First-principles data

Formula	System	Functional	Remark	Result
polar o-phase (Pca21) ZrO<sub>2</sub> (001) film with 8 layers of metal ions and vacuum on both sides	c as polar axis, F⁻ bound to the positive polar surface and F on O sites of the negative one, areal density 1 per 27 Å² each	r²SCAN+rVV10	not checked against measurements	film-center polar displacement along the bulk polar direction divided by the bulk polar displacement 109 %; in-plane polar displacement of cations relative to anions at the film centre (magnitude) 0.005 Å; polar displacement Δz (cation minus anion) in the central layers of the slab, toward the positive surface 0.316 Å
polar o-phase (Pca21) HfO<sub>2</sub> (101) film with 8 layers of metal ions and vacuum on both sides	c as the polar axis, 3 O removed from each side per 36 Å² cell, 2 F added for every O removed	r²SCAN+rVV10	not checked against measurements; it may have no barrier to the lower form; only metastable	film-center polar displacement along the bulk polar direction divided by the bulk polar displacement 55 %; in-plane polar displacement of cations relative to anions at the film centre (magnitude) 0.164 Å; polar displacement Δz (cation minus anion) in the central layers of the slab, toward the positive surface 0.069 Å
unsupported w-AlN(11-20) film (P6_3mc, 10 cation layers)	pristine surfaces, ε<sub>biaxial</sub> = +2%	r²SCAN+rVV10	not checked against measurements	film-center polar displacement along the bulk polar direction divided by the bulk polar displacement 100 %; in-plane polar displacement of cations relative to anions at the film centre (magnitude) 0.611 Å; magnitude of the out-of-plane cation off-centering relative to the anions at the slab center 0.000 Å
unsupported w-ZnO(0001) film (P6_3mc, 4 cation layers)	2×2 slab, positive and negative faces covered with OH⁻ and H⁺, respectively, at 2 per 36 Å² each	r²SCAN+rVV10	not checked against measurements	film-center polar displacement along the bulk polar direction divided by the bulk polar displacement 103 %; in-plane polar displacement of cations relative to anions at the film centre (magnitude) 0.014 Å; polar displacement Δz (cation minus anion) in the central layers of the slab, toward the positive surface 0.643 Å
polar o-phase (Pca21) Hf<sub>0.5</sub>Zr<sub>0.5</sub>O<sub>2</sub> (011) film with 8 layers of metal ions and vacuum on both sides	polar axis along c, alternating Hf and Zr planes, 4 H<sub>2</sub>O adsorbed on each surface and 1 H⁺ transferred from the positive to the negative surface per 37 Å² cell	r²SCAN+rVV10	not checked against measurements	film-center polar displacement along the bulk polar direction divided by the bulk polar displacement 105 %; in-plane polar displacement of cations relative to anions at the film centre (magnitude) 0.207 Å; polar displacement Δz (cation minus anion) in the central layers of the slab, toward the positive surface 0.223 Å
unsupported w-GaN(11-20) film (P6_3mc, 10 cation layers)	1 H<sub>2</sub>O(ads) per side per cell, cell area 29 Å²	r²SCAN+rVV10	not checked against measurements	film-center polar displacement along the bulk polar direction divided by the bulk polar displacement 100 %; in-plane polar displacement of cations relative to anions at the film centre (magnitude) 0.640 Å; magnitude of the out-of-plane cation off-centering relative to the anions at the slab center 0.000 Å